- reaction Hacac* → acac* + H* on Si-terminated CoSi2(111), Hacac: acetylacetone (enol), acac: acetylacetonate: r²SCAN+rVV10//rev-vdW-DF2 (remark: the same calculation in rev-vdW-DF2 missed its lab check) forward barrier Ea,fwd, referenced to the adsorbed reactant 0.70 eV, Ea,app (from the gas-phase reactant) -0.46 eV
- conversion of the adsorbed acetylacetonate complex Al(acac)I to Al(acac)* and I* on RhAl(110) terminated by a mixed aluminum–rhodium layer, acac: acetylacetonate: RPBE//rev-vdW-DF2 (remark: a pose with a barely broken bond is lower; an earlier saddle may be higher; the top lies below the separated reactants or products) forward barrier Ea,fwd, referenced to the adsorbed reactant -0.21 eV